the reaction (CH3)3CNH2* → CH3C(CH2)(CH3)NH2* + H* on Ru(0001) precovered with 2.9 CH2CHCH2 per nm², 1.02 nm² cell / harmonic transition-state theory on optB88-vdW//rev-vdW-DF2 (remark: the same calculation in rev-vdW-DF2 missed its lab check on clean surfaces' barriers; any barrier to entering the layer is left out; may be too fast, as any rise to the separated fragments isn't counted) / log10 of the reactive uptake coefficient at 300 °C, excluding site blocking by the layer: -2.8
formation of CH2OH* and H* from CH3OH* on the Rh(211) slab with EtCp preadsorbed at a surface density of 1.7 nm⁻², slab area 1.78 × 10⁻¹⁴ cm² per cell / harmonic transition-state theory on optB88-vdW//rev-vdW-DF2 (remark: the same calculation in rev-vdW-DF2 missed its lab check on clean surfaces' barriers; any barrier to entering the layer is left out) / log10 of the reactive uptake coefficient at 300 °C, excluding site blocking by the layer: -2.0
MoO2Cl2* → MoO2Cl* + Cl* on Mo(110) precovered with 10.7 O/nm², slab area 1.12 × 10⁻¹⁴ cm² per cell / harmonic transition-state theory on RPBE//rev-vdW-DF2 (remark: the layer has a lower arrangement that the search missed; the saddle has no imaginary mode on a rigid slab; the layer rearranges into a higher form than its reference, and a lower one may exist; DFT didn't follow the whole path; may be too fast, as any rise to the separated fragments isn't counted) / log10 of the reactive uptake coefficient at 300 °C, excluding site blocking by the layer: -2.1
the reaction HCHO* → CH2* + O* on Ir(111) precovered with 1.9 (MeCp) per nm², 1.61 nm² cell / harmonic transition-state theory on r2SCAN+rVV10//rev-vdW-DF2 (remark: the same calculation in rev-vdW-DF2 missed its lab check on clean surfaces' barriers; any barrier to entering the layer is left out) / log10 of the reactive uptake coefficient at 300 °C, excluding site blocking by the layer: -2.7